First-principles data

We ran GGA-PBEsol on the Pd-Zn-In compound PdZnIn$_4$ (P4/mmm) and found that its a-axis lattice constant is 4.524 Å, its unit-cell parameter c is 6.452 Å, its mass density is 7.936 g/cm³ and its mean NN distance is 2.765 Å.